First-principles data

At the DFT (r2SCAN) level, Bi on Si's site next to interstitial Si in diamond cubic Si (Fd-3m) (charge -1, Cs symmetry, atom: the defect's Si, with 4 Si and 1 Bi as neighbours) (remark: further local modes may be missing) shows an Einstein wavenumber ν̃_E in the stiffest direction with the remaining atoms held fixed of 386 cm-1, an Einstein-oscillator wavenumber ν̃_E for one atom vibrating along its second-stiffest axis in an otherwise rigid lattice of 320 cm-1, a single-atom vibrational frequency in the softest direction with all other atoms frozen of 274 cm-1 and a highest local vibrational mode (LVM) frequency with only this atom allowed to move (64-site supercell, single-k-point sampling) of 387 cm-1.

According to DFT (r2SCAN), the complex formed by O-site C and O-site N (C_O–N_O) in α-quartz silica (P3_221, #154) (charge +1, C1 symmetry, atom: the defect's N, with 1 C and 2 Si as neighbours) has an Einstein wavenumber ν̃_E in the stiffest direction with the remaining atoms held fixed of 999 cm-1, an Einstein-oscillator wavenumber ν̃_E for one atom vibrating along its second-stiffest axis in an otherwise rigid lattice of 729 cm-1 and a single-atom vibrational frequency in the softest direction with all other atoms frozen of 476 cm-1.

At the DFT (r2SCAN) level, F on O's site next to interstitial H in alpha-Al2O3 (R-3c) (charge 0, C1 symmetry, atom: the defect's H, with 2 Al, 1 F and 1 O as neighbours) shows an Einstein wavenumber ν̃_E in the stiffest direction with the remaining atoms held fixed of 1789 cm-1, an Einstein-oscillator wavenumber ν̃_E for one atom vibrating along its second-stiffest axis in an otherwise rigid lattice of 1335 cm-1 and a single-atom vibrational frequency in the softest direction with all other atoms frozen of 968 cm-1.

At the PBEsol at r²SCAN's lattice level, the complex formed by Hf-site Zr and the O self-interstitial (Zr_Hf–O_i) in monoclinic hafnium oxide (charge +2, C1 symmetry, atom: the defect's O, with 2 O and 2 Hf as neighbours) shows an Einstein wavenumber ν̃_E in the stiffest direction with the remaining atoms held fixed of 596 cm-1.

At the DFT (r2SCAN) level, Al on Si's site next to interstitial H in 4H-SiC (P63mc) (4H polytype, charge 0, Cs symmetry, atom: the defect's Al, with 1 H and 3 C as neighbours) shows an Einstein wavenumber ν̃_E in the stiffest direction with the remaining atoms held fixed of 522 cm-1, an Einstein-oscillator wavenumber ν̃_E for one atom vibrating along its second-stiffest axis in an otherwise rigid lattice of 501 cm-1 and a single-atom vibrational frequency in the softest direction with all other atoms frozen of 294 cm-1.

At the DFT (r2SCAN) level, the complex formed by Si-site C and Si-site Ti (C_Si–Ti_Si) in beta-silicon nitride (charge 0, Cs symmetry, atom: the defect's C, with 4 N as neighbours) shows an Einstein wavenumber ν̃_E in the stiffest direction with the remaining atoms held fixed of 794 cm-1, an Einstein-oscillator wavenumber ν̃_E for one atom vibrating along its second-stiffest axis in an otherwise rigid lattice of 767 cm-1 and a single-atom vibrational frequency in the softest direction with all other atoms frozen of 762 cm-1.

According to DFT (r2SCAN), Al on Zr's site next to interstitial H in HfZrO4 (Pc) (polar orthorhombic phase, Hf and Zr in alternate (001) planes, charge -2, C1 symmetry, atom: the defect's H, with 1 Hf, 5 O and 2 Zr as neighbours) has an Einstein wavenumber ν̃_E in the stiffest direction with the remaining atoms held fixed of 1512 cm-1, an Einstein-oscillator wavenumber ν̃_E for one atom vibrating along its second-stiffest axis in an otherwise rigid lattice of 1127 cm-1 and a single-atom vibrational frequency in the softest direction with all other atoms frozen of 1080 cm-1.